DFT results

C5H13NO (P21/c, #14) by r²SCAN+SOC -> VB spin splitting 0.00 meV, coefficient α of the SOC-induced valence-band spin splitting 0.00 eV Å, conduction-band spin splitting 0.00 meV, spin-splitting coefficient αCB 0.00 eV Å
C14H16O8S (P21, #4) by r²SCAN+SOC -> VB spin splitting 0.00 meV, conduction-band spin splitting 0.00 meV
Ag2ZrF6 (C2/c) by r²SCAN+SOC -> VB spin splitting 0.00 meV, coefficient α of the SOC-induced valence-band spin splitting 0.00 eV Å, conduction-band spin splitting 0.00 meV, spin-splitting coefficient αCB 0.00 eV Å
C22H26O4 (P-1, #2) by r²SCAN+SOC -> VB spin splitting 0.00 meV, coefficient α of the SOC-induced valence-band spin splitting 0.00 eV Å, conduction-band spin splitting 0.00 meV, spin-splitting coefficient αCB 0.00 eV Å